r²SCAN+rVV10 gives a surface Ru atom (bonded to 6 Al and 4 Ru, and to 2 C of the adsorbate; 0.2 Å above the adsorbate-free surface's top heavy atom; one of 2 alike) beside intact adsorbed phenol on pristine RuAl (110) facet (surface concentration Γ = 1.00 nm⁻²) a shortest Ru–Al bond length of 2.55 angstrom, a longest Ru–Al bond length of 2.69 angstrom, a length of the shortest ruthenium–ruthenium bond of 2.96 angstrom, a largest bond length d(Ru–Ru) of 3.10 angstrom, a minimum Ru–C bond distance to the adsorbed species of 2.18 angstrom and a d_max(Ru–C) to the adsorbate of 2.29 angstrom.